Simulation summary

| compound | symmetry | method | a [Å] | unit-cell edge length b [Å] | unit-cell edge length c [Å] |
|---|---|---|---|---|---|
| Rb2GeAs2 | Ibam | HSE | 7.364 | 13.96 | 6.626 |